{"formula": "Al3In2PdY3", "sg": "#189", "case": "(10-10) surface, film thickness 18.5 Å", "xc": "r2SCAN meta-GGA", "E_surf [J/m^2]": 1.22}
{"formula": "PbClBr", "sg": "#62", "case": "(001) surface, film thickness 13.7 Å", "xc": "DFT (PBEsol)", "calculated Eg^dir [eV]": 3.179}
{"formula": "wurtzite indium bismuthide", "case": "(11-20) surface, film thickness 4.7 Å", "xc": "HSE06 hybrid DFT", "EA [eV]": 3.23}
{"formula": "CaAg2Ga2", "sg": "P4/nmm", "case": "(100) surface, 8.6 Å film", "xc": "r2SCAN meta-GGA", "remark": "doubtful", "average DOS within approximately ±0.2 eV of the Fermi level [states/eV per atom]": 0.494}